r2SCAN+rVV10 gives Ag2Ba2Se3 (space group C2/m, #12) an energy separation ΔE to the next valence band of 0.06 eV. r2SCAN gives AlNi2Y2 (space group C2/c, #15) a modulus of rigidity of 36.0 GPa, an elastic modulus (E) of 95.8 GPa, a Poisson's ratio (μ) of 0.33, a mass per unit volume of 5.72 g cm⁻³, a bulk modulus −V(∂P/∂V) of 94.4 GPa and a universal anisotropy index (5G_V/G_R + K_V/K_R − 6) of 0.18. r2SCAN predicts that Os4Tb3Ge13 (space group Pm-3n, #223) has a ΔH_f of -0.3 eV per atom. r2SCAN gives In2MgGeO6 (space group R3, #146) a bulk modulus divided by modulus of rigidity of 1.90, a speed of longitudinal sound waves of 6.63 km s⁻¹, a transverse elastic wave velocity v_t of 3.69 km s⁻¹, a v_m of 4.11 km s⁻¹, a θ_Debye of 550 K and an amorphous limit of the lattice thermal conductivity of 1.6 W/m-K.